r2SCAN ΔSCF on r2SCAN+rVV10 geometries run on H-terminated Si(100)-(2×1) (one H per dimer atom), surface Si atom (bonded to H and 2 Si, and to C of the adsorbate; 0.1 Å above the adsorbate-free surface's top heavy atom) beside reacted ZnMe2 (split into CH3Zn (on Si) and CH3 (on Si)), coverage 0.85 per nm² (remark: its lab check passed, but had no case like this; other products may be lower) finished: Si 2p3/2 core ionization energy (relative to the vacuum level of the surface with no adsorbate, calibrated using one experimental peak) = 104.37 eV, Si 2p3/2 CLS relative to the substrate component = 0.52 eV, Si 2p3/2 XPS shift due to initial-state effects, measured from the substrate's own peak = 0.03 eV, final-state component of the Si 2p3/2 CLS (referenced to the substrate line) = 0.49 eV